[r2SCAN meta-GGA] V_N near the interfaces of Si3N4 on polar-terminated Al0.25Ga0.75N, 5.3 Å into the amorphous Si3N4 from interface 2, the N face, (000-1), of Al0.25Ga0.75N against Si3N4, total charge +2, reaction: H in the N vacancy → the vacancy + H on a nearby anion (remark: one path at one site in one model; a route with other bond changes is lower; the products have a lower arrangement; only H's modes are counted; not checked against measurements): ΔZPE of the forward barrier for H = -0.075 eV, zero-point correction to the forward migration or reaction barrier for ²H = -0.053 eV, zero-point vibrational energy correction to the reverse activation barrier, ordinary hydrogen (¹H) = -0.179 eV, change in reverse barrier height due to zero-point energy, D case = -0.127 eV, zero-point energy correction to the reaction energy, with hydrogen = 0.105 eV, ZPE(final state) − ZPE(initial state), D isotope = 0.074 eV